Computed values

[r2SCAN+rVV10] a-SiO2 (4.1 OH/nm²), band of the antisymmetric deformation of CH3 bonded to N (mixed with the antisymmetric deformation of CH3 bonded to C; scissor of CH2 bonded to C and N; 4 modes per cell) at the reacting site before the step (O)2Hf(NEtMe)2* + H2O → (O)2Hf(NEtMe)(OH)* + HNEtMe (earlier: Hf(NEtMe)4 binds at O-H and loses NEtMe as HNEtMe, then the grafted group loses NEtMe as HNEtMe to another O-H), slab model with a cell area of 1.5 nm² (remark: such values missed their lab check in r2SCAN+rVV10; one small patch, and a learned potential made the glass): ω_harm (lowest mode of the band) = 1463 1/cm, maximum harmonic wavenumber among the band's modes = 1494 1/cm, harmonic wavenumber for polarization perpendicular to the surface = 1470 1/cm, harmonic wavenumber for an electric field parallel to the surface = 1481 1/cm
[r2SCAN+rVV10 with HSE06 band edges + a hydrogenic model with r2SCAN's band mass] cubic In4AsP3 (No. 215), bromine dopant on a phosphorus site, ordered alloy: double donor level (2+/+) above Ev = 1.12 eV, double donor level (2+/+) below Ec = 0.03 eV, donor level (+/0) above Ev = 1.14 eV, donor level (+/0) below Ec = 0.01 eV
[r2SCAN+rVV10//rev-vdW-DF2] Al(CH3)3 adsorbed on an aluminum-terminated Al3Ta(110) slab precovered with 8.6 chlorine atoms per nm², periodic surface cell of 1.4 square nanometres (remark: the same calculation in rev-vdW-DF2 missed its lab check on clean surfaces; the surface itself rearranges; the layer rearranges into a lower form than its reference; the layer has a lower arrangement that the search missed; may include a further rebuilding of the surface): energy of adsorption (negative = exothermic) = -0.57 eV
[r2SCAN ΔSCF on r2SCAN+rVV10 geometries] bare amorphous HfO2, O atom (in C2H5O; bonded to C, and to Hf of the surface; accepting an H bond from O) of reacted EtOH (split into C2H5O (on Hf) and H (on O)), coverage 0.84 per nm² (remark: not checked against measurements; one small patch, and a learned potential made the glass; other products may be lower): O 1s CLS vs. O bonded to H and C in gas-phase ethanol = -2.37 eV, initial-state part of the O 1s shift (relative to O bonded to H and C in gaseous EtOH) = 0.24 eV, final-state (screening) part of the O 1s shift (relative to O bonded to H and C in gaseous EtOH) = -2.61 eV